Simulation summary

Hf5Ge3 on AlN(000-1) by r2SCAN with HSE06 band edges (remark: this method failed its lab check) → electron injection barrier 2.66 eV, hole injection barrier 2.95 eV
cubic ZrO₂(110) on a FeSi(110) substrate by r2SCAN+rVV10 with HSE06 band edges → barrier height for holes going from the film to the substrate -2.97 eV, barrier height for electrons going from the substrate to the film 0.57 eV
amorphous TbYO3 on GaN by r2SCAN with hybrid band edges (remark: a learned potential made the glass; 4f levels left out) → barrier height for holes going from the semiconductor to the insulator 1.069 eV
interface between Ba₃Tl and amorphous HfO₂ by DFT-r2SCAN (remark: a learned potential made the glass) → vacuum work function of the electrode cleaved from the insulator 2.329 eV